Calculated properties

SrRa3S4 (Cmmm) by LDA (remark: doubtful) -> mean electron effective mass 0.43 m_e
orthorhombic WP, (001)-plane biaxial strain: +4.5%, cell clamped out of plane by HSE06 -> lowest optical phonon at the zone centre (negative if imaginary) 111.1 cm⁻¹